r2SCAN predicts that Li₅OsO₅ (#12) has a net magnetization of 0.00 μB/atom.
r2SCAN gives DyNiAl (#189) a lightness (L*) of 79, an a* value of -2, a b* value of -1 and a chroma (C*_ab) of 2.
r2SCAN shifted to the HSE06 gap predicts that PbBAsO5 (P31) has a photon energy at which the direct absorption coefficient reaches 1 μm⁻¹ of 5.48 eV, a calculated absorption onset energy minus bandgap of 0.21 eV, a photon energy at which the direct absorption coefficient reaches 10 μm⁻¹ of 5.60 eV, a coefficient of direct absorption for 589 nm light of 0.00 per μm and an ideal solar cell efficiency for a 0.5 μm thick absorber with direct absorption only of 0.0 %.
r2SCAN+rVV10 gives Fr₂Cl₁₃ (#2) an atomic volume of 32.2 Å^3/atom.
r2SCAN gives Au₂ZnSn (#59) (remark: elastically unstable) a stiffness coefficient c11 of 133 GPa, a stiffness coefficient c12 of 98.5 GPa, a stiffness coefficient c13 of 75.6 GPa, a stiffness coefficient c22 of 138 GPa, a stiffness coefficient c23 of 69.8 GPa and a stiffness coefficient c33 of 81.7 GPa.
r2SCAN+rVV10 gives C₆H₁₀GdN₃O₁₁P₂ (#15) an electron m* at 5° relative to the c axis of 8.3 m0, a m_e* (5° from a*) of 20 m0 and a conduction-band effective mass along b of 28 m0.
r2SCAN predicts that VCuGaAl (Pmmm) has a zz component of the V electric-field-gradient tensor in its principal axis system of 1.39 ×10²¹ V/m², an EFG asymmetry parameter η at the V site of 0.57, a magnitude of the V quadrupole coupling constant of 1.75 MHz, a highest NQR transition frequency for V of 0.362 MHz, a zz component of the Cu electric-field-gradient tensor in its principal axis system of 4.42 ×10²¹ V/m² and an EFG asymmetry parameter η at the Cu site of 0.23.
r2SCAN+U gives monoclinic NaNiO₂ a stiffness coefficient c46 of 21.8 GPa.
r2SCAN gives Cs₂TeF₆ (#186) a n(Cs 5p) per atom summed over filled states of 6.0, a cesium 5p band centre (filled states only, valence band top at zero) of -6.10 eV, a n(Te 5s) per atom summed over filled states of 1.6, a tellurium 5s band centre (filled states only, valence band top at zero) of -8.06 eV, a n(Te 5p) per atom summed over filled states of 1.5 and a tellurium 5p band centre (filled states only, valence band top at zero) of -5.41 eV.
r2SCAN predicts that Cu₆FeSnS₈ (#216) has a stiffness coefficient c11 of 102 GPa, a stiffness coefficient c12 of 73.0 GPa and a stiffness coefficient c44 of 33.6 GPa.
r2SCAN+rVV10 gives Sr₅In₂As₆ (#55) a n(In 5s) per atom summed over filled states of 1.1, an indium 5s band centre (filled states only, valence band top at zero) of -6.27 eV, a n(In 5p) per atom summed over filled states of 1.9, a n(As 4s) per atom summed over filled states of 1.7, an arsenic 4s band centre (filled states only, valence band top at zero) of -10.23 eV and a n(As 4p) per atom summed over filled states of 4.3.
HSE06 predicts that K₂Pb₂US₆ (#12) has a calculated E_gap of 1.99 eV.